HfZn2Sn [P4/mmm] by r²SCAN -> colour CIELAB (L*) 79, colour CIELAB (a*) -3, colour CIELAB (b*) 0.00, colour CIELAB (C*) 3
LaAgSi [P63mc] by r²SCAN -> colour CIELAB (L*) 72, colour CIELAB (a*) 4, colour CIELAB (b*) 3, colour CIELAB (C*) 5
CuFeO [P4/nmm, #129] by r²SCAN -> colour CIELAB (L*) 71, colour CIELAB (a*) 1, colour CIELAB (b*) -9, colour CIELAB (C*) 9
Y5GeBi4 [I4/m] by r²SCAN+rVV10 -> colour CIELAB (L*) 65, colour CIELAB (a*) 2, colour CIELAB (b*) -3, colour CIELAB (C*) 4
La6PdSe5 [C2/m, #12] by r²SCAN+rVV10 -> colour CIELAB (L*) 52, colour CIELAB (a*) 10, colour CIELAB (b*) -8, colour CIELAB (C*) 13
kappa-phase Hf9Mo4B by r²SCAN -> colour CIELAB (L*) 80, colour CIELAB (a*) -1, colour CIELAB (b*) 1, colour CIELAB (C*) 1
GeIrSe4 [C2/m, #12] by r²SCAN+rVV10 -> colour CIELAB (L*) 67, colour CIELAB (a*) -2, colour CIELAB (b*) -1, colour CIELAB (C*) 2
vanadium aluminum carbide [R-3m, #166] by r²SCAN -> colour CIELAB (L*) 75, colour CIELAB (a*) -1, colour CIELAB (b*) -1, colour CIELAB (C*) 2
La2Rh5Ge4 [Fmmm, #69] by r²SCAN -> colour CIELAB (L*) 75, colour CIELAB (a*) -1, colour CIELAB (b*) 5, colour CIELAB (C*) 5
Sr2Ag3Ga [Fmmm, #69] by r²SCAN -> colour CIELAB (L*) 85, colour CIELAB (a*) -1, colour CIELAB (b*) -1, colour CIELAB (C*) 1
YTaFe [P4/nmm, #129] by r²SCAN -> colour CIELAB (L*) 76, colour CIELAB (a*) -1, colour CIELAB (b*) -1, colour CIELAB (C*) 1
Ca3Rh4P4 [I-43m, #217] by r²SCAN -> colour CIELAB (L*) 73, colour CIELAB (a*) 0.00, colour CIELAB (b*) 7, colour CIELAB (C*) 7
La3Au2In [P4/mmm, #123] by r²SCAN -> colour CIELAB (L*) 83, colour CIELAB (a*) -3, colour CIELAB (b*) 7, colour CIELAB (C*) 8
Ni20Ga3B6 [Fm-3m, #225] by r²SCAN -> colour CIELAB (L*) 79, colour CIELAB (a*) 2, colour CIELAB (b*) 10, colour CIELAB (C*) 10
Ba8RhPt3 [R-3m, #166] by r²SCAN+rVV10 -> colour CIELAB (L*) 68, colour CIELAB (a*) -7, colour CIELAB (b*) 13, colour CIELAB (C*) 14
Ti2AuZn [P4/mmm, #123] by r²SCAN -> colour CIELAB (L*) 75, colour CIELAB (a*) 0.00, colour CIELAB (b*) -2, colour CIELAB (C*) 2
La3Mg2Pt3In [Amm2, #38] by r²SCAN -> colour CIELAB (L*) 78, colour CIELAB (a*) -1, colour CIELAB (b*) 13, colour CIELAB (C*) 13
LaZn2Ga5 [Immm, #71] by r²SCAN -> colour CIELAB (L*) 88, colour CIELAB (a*) 0.00, colour CIELAB (b*) 2, colour CIELAB (C*) 2
NbV3Ga2C2 [P3m1, #156] by r²SCAN -> colour CIELAB (L*) 76, colour CIELAB (a*) 0.00, colour CIELAB (b*) -2, colour CIELAB (C*) 2
ZrAl3-type Pd3In by r²SCAN -> colour CIELAB (L*) 84, colour CIELAB (a*) 0.00, colour CIELAB (b*) 7, colour CIELAB (C*) 7
La2Mg4RuCu [Amm2, #38] by r²SCAN -> colour CIELAB (L*) 80, colour CIELAB (a*) 1, colour CIELAB (b*) 2, colour CIELAB (C*) 2
LiLaSn2 [Cmcm, #63] by r²SCAN -> colour CIELAB (L*) 75, colour CIELAB (a*) 2, colour CIELAB (b*) -2, colour CIELAB (C*) 3
Au4Zn3Al [I4/mmm] by r²SCAN -> colour CIELAB (L*) 87, colour CIELAB (a*) 1, colour CIELAB (b*) -2, colour CIELAB (C*) 2
La3PdAg2In3 [P-62m, #189] by r²SCAN -> colour CIELAB (L*) 79, colour CIELAB (a*) -1, colour CIELAB (b*) 4, colour CIELAB (C*) 5
Sc5Ni4Pt [P4/mmm] by r²SCAN -> colour CIELAB (L*) 66, colour CIELAB (a*) 7, colour CIELAB (b*) 1, colour CIELAB (C*) 7
ScRh4Sn3 [I4/mmm, #139] by r²SCAN -> colour CIELAB (L*) 74, colour CIELAB (a*) 1, colour CIELAB (b*) 1, colour CIELAB (C*) 1
CoPtS4 [C2/m, #12] by r²SCAN+rVV10 -> colour CIELAB (L*) 72, colour CIELAB (a*) 0.00, colour CIELAB (b*) -6, colour CIELAB (C*) 6
MoRhPd [I4mm, #107] by r²SCAN -> colour CIELAB (L*) 85, colour CIELAB (a*) -1, colour CIELAB (b*) 0.00, colour CIELAB (C*) 1
Mo2Rh3Pt3 [P-6m2, #187] by r²SCAN -> colour CIELAB (L*) 84, colour CIELAB (a*) 1, colour CIELAB (b*) -5, colour CIELAB (C*) 5
Ti2Ru3Ga [P-3m1, #164] by r²SCAN -> colour CIELAB (L*) 80, colour CIELAB (a*) -1, colour CIELAB (b*) -1, colour CIELAB (C*) 1
Ni8SiB2 [C2/m] by r²SCAN -> colour CIELAB (L*) 80, colour CIELAB (a*) 1, colour CIELAB (b*) 6, colour CIELAB (C*) 6
Hf2PdSi2 [P4/mbm] by r²SCAN -> colour CIELAB (L*) 74, colour CIELAB (a*) 4, colour CIELAB (b*) 1, colour CIELAB (C*) 4